Computed values

When the etch step COF2(g) → COF (on 1 O) + F (on 1 W) (COF2 breaking its C-F bond) on m-WO₃(001), clean surface (surface area of 1.08 nm² per cell) is calculated with r²SCAN+rVV10, the fluorine-carbon distance in the transition-state geometry, for the bond that breaks is 1.63 angstrom and the lower bound on ν‡, the imaginary frequency at the saddle point is 332 cm-1. When the etch step CH2F2(g) → CH2F (on 1 Hf and 1 O) + F (on 2 Hf) (CH2F2 breaking its C-F bond) on bare monoclinic HfO2(001) (1.06 nm² cell) is calculated with r²SCAN+rVV10 (remark: the surface is metastable, as it has a lower form), the fluorine-carbon distance in the transition-state geometry, for the bond that breaks is 2.14 angstrom and the lower bound on ν‡, the imaginary frequency at the saddle point is 350 cm-1. We ran r²SCAN+rVV10 on the etch step COF2(g) → COF (on 1 O and 1 Ti) + F (on 1 Ti) (COF2 breaking its C-F bond) on pristine anatase TiO₂(101) (simulation cell of 1.16 nm²) (remark: the saddle covers only a later part of the step) and found that its fluorine–carbon separation in the transition state for the bond that breaks is 1.54 angstrom. When the etch step CHF3(g) → CHF2 (near the surface, with no covalent bond to it) + F (on 1 Ni) (CHF3 breaking its C-F bond) on adsorbate-free NiO(100) (surface area of 1.38 nm² per cell) is calculated with r²SCAN+rVV10 (remark: its electronic state is in doubt; no Hubbard U), the fluorine-carbon distance in the transition-state geometry, for the bond that breaks is 2.31 angstrom and the lower bound on ν‡, the imaginary frequency at the saddle point is 480 cm-1.